Computed values

methylated amorphous SiO2 (a model of SiOCH), with 2.8 Si-CH3 and 1.4 OH per nm², reaction O-H* + AlCl3 → O-AlCl2* + HCl at a full inhibitor layer of (dimethylamino)trimethylsilane (bound by SiMe3(NMe2) + H* → SiC3H9* + C2H7N; 0.7 per nm²), 1.45 nm² cell, gas at 10 Pa by transition-state theory on rev-vdW-DF2//r2SCAN+rVV10 (remark: not checked against measurements; from a constrained structure, not a true saddle; one patch of a glass that a learned potential made; the slab may have a lower form; with estimated vibrations) → log10 of the forward rate constant from the adsorbed state (s⁻¹) at 250 °C -2.4
pristine Ru(0001), reaction HfCp(NMe2)3 → C11H22HfN3* + H* (by C-H scission; HfCp(NMe2)3 = (cyclopentadienyl)tris(dimethylamido)hafnium) at a full inhibitor layer of butanoic acid (bound by nPrCOOH → C4H7O2* + ½ H2; 6.3 per nm²), 1.57 nm² cell, gas at 10 Pa by transition-state theory on rev-vdW-DF2//r2SCAN+rVV10 (remark: not checked against measurements; a surface atom is drawn up, over an unknown barrier; from a constrained structure, not a true saddle; with estimated vibrations) → log10 of the forward rate constant from the adsorbed state (s⁻¹) at 250 °C -68.9
a-Si3N4 slab terminated by NH2 (4.3 nm⁻²) and NH (4.3 nm⁻²), reaction N-H* + Ru(PhEt)(Et-chd) → N-Ru(Et-chd)(PhEt·H)* (Ru(PhEt)(Et-chd) = (1-ethyl-1,4-cyclohexadiene)(ethylbenzene)ruthenium) at a full inhibitor layer of acetylacetone (enol) (bound by Hacac + NH2* → C5H7O2* + NH3; 3.4 per nm²), less one molecule per cell,, 1.16 nm² cell, gas at 10 Pa by transition-state theory on optB88-vdW//r2SCAN+rVV10 (remark: not checked against measurements; a higher saddle may lie on the way; its edge-sharing tetrahedra may be unusually reactive; one patch of a glass that a learned potential made; the slab has a lower form; with estimated vibrations) → log10 of the forward rate constant from the adsorbed state (s⁻¹) at 250 °C -13.0
amorphous Al2O3 film surface with an areal OH density of 7.2/nm², reaction [C4H12NSi]* + Ru(tmm)(CO)3 → [C4H12NSi]Ru(tmm)(CO)2* + CO (Ru(tmm)(CO)3 = tricarbonyl(trimethylenemethane)ruthenium) at a full inhibitor layer of bis(dimethylamino)dimethylsilane (bound by SiMe2(NMe2)2 + H* → SiC4H12N* + C2H7N; 1.8 per nm²), less one molecule per cell,, 1.11 nm² cell, gas at 10 Pa by transition-state theory on ωB97M-V//r2SCAN+rVV10 (remark: not checked against measurements; an unconfirmed saddle; one patch of a glass that a learned potential made; the slab has a lower form; with estimated vibrations) → log10 of the forward rate constant from the adsorbed state (s⁻¹) at 250 °C -6.1